DFT results

formula	system	functional	remark	result
α-cristobalite SiO2(101) with 4.9 NH2/nm²	reaction N-H* + HfCl4 → N-HfCl3* + HCl (first ligand exchange), 1.63 nm² cell	transition-state theory on HSE06-D3(BJ)//r2SCAN+rVV10	r2SCAN+rVV10 missed its lab check on barriers; the products lie above the transition state; the surface is metastable, as it has a lower form	log10 k (s⁻¹) for barrier crossing from the adsorbed state, 100 °C -1.9; log10 k (s⁻¹) for barrier crossing from the adsorbed state, 200 °C 1.0; log10 k (s⁻¹) for barrier crossing from the adsorbed state, 300 °C 3.0; log10 k (s⁻¹) for barrier crossing from the adsorbed state, 400 °C 4.4
otherwise clean AlN(11-20)	reaction H* + H* → H2(g) (recombinative desorption) at two bonded surface atoms (Al-H and N-H), 1.07 nm² cell	transition-state theory on RPBE//r2SCAN+rVV10	r2SCAN+rVV10 missed its lab check on barriers	log10[k(1100 °C)/s⁻¹] 7.9; log10[k(1350 °C)/s⁻¹] 8.7; log10[k(1600 °C)/s⁻¹] 9.3
Si(001)-(2×1):H	reaction H* + H* → H2(g) (recombinative desorption) at neighbouring atoms of two dimers in one row (Si-H and Si-H), 2.36 nm² cell	transition-state theory on r2SCAN+rVV10	this method missed its lab check on barriers	log10[k(400 °C)/s⁻¹] -3.1; log10[k(600 °C)/s⁻¹] 0.9; log10[k(800 °C)/s⁻¹] 3.3; log10[k(1000 °C)/s⁻¹] 5.1
Si(110) (rest of the surface covered with H)	reaction F* + H* → HF(g) (recombinative desorption) at two bonded surface atoms (Si-F and Ge-H), 1.25 nm² cell	transition-state theory on RPBE//r2SCAN+rVV10	r2SCAN+rVV10 missed its lab check on barriers; the products lie above the transition state	lg(k/s⁻¹) for passage through the transition state at 400 °C -5.8; lg(k/s⁻¹) for passage through the transition state at 600 °C -1.4; lg(k/s⁻¹) for passage through the transition state at 800 °C 1.4; lg(k/s⁻¹) for passage through the transition state at 1000 °C 3.3